First-principles data

| Crystal | System | Method | Remark | Result |
|---|---|---|---|---|
| the gas-phase reaction MoO2Br2 + cyclo[OSiH2OSiH2] → MoO2(OSiH2OSiH2Br)Br | second reactant: a molecular model of a siloxane ring of two Si; surface modeled: silica | ωB97X-D3(BJ) | - | Mo-Br distance (reacting bond in the first reactant) 2.38 Å; Mo-Br Mayer bond order (reacting bond in the first reactant) 1.03; Hirshfeld charge on the Mo in the first reactant 0.83 e; Si-O distance (reacting bond in the second reactant) 1.68 Å; Si-O Mayer bond order (reacting bond in the second reactant) 1.06; Hirshfeld charge on the Si at the reaction site in the second reactant 0.5 e |
| bare NiSi(010), in the setting Pnma, whose b is the shortest axis | Cl atom (in Cl2Sn; bonded to Sn, and to Ni of the surface) of reacted SnCl4 (split into Cl2Sn (on Ni and Si) and 2 × Cl (on Si)), coverage 0.89 per nm² | RPBE ΔSCF on r2SCAN+rVV10 geometries | its lab check passed, but had no case like this; the thin slab distorts; the surface is metastable, as it has a lower form; other products may be lower | core-level Cl 2p3/2 binding energy (from the Fermi level, calibrated to one measured line) 198.09 eV |
| HN(CH$_3$)$_2$* on Si-terminated t-WSi$_2$(112) | - | detailed balance with unit sticking on rev-vdW-DF2 | this method missed its lab check on binding energies | log10 of the desorption rate constant in s⁻¹ (200 °C) 2.7; log10 of the desorption rate constant in s⁻¹ (300 °C) 5.1; log10 of the desorption rate constant in s⁻¹ (400 °C) 6.8 |
| gas-phase reaction Ni(allyl)(hfac) → Ni(hfac) + allyl | hfac: hexafluoroacetylacetonato | a collision-limit estimate on CCSD(T)//PBE0-D3(BJ) | not checked against measurements; the program warned about an electronic state | log10 of an upper bound on the high-pressure rate constant in s⁻¹ (200 °C) -12.8; log10 of an upper bound on the high-pressure rate constant in s⁻¹ (300 °C) -7.0; log10 of an upper bound on the high-pressure rate constant in s⁻¹ (400 °C) -3.0 |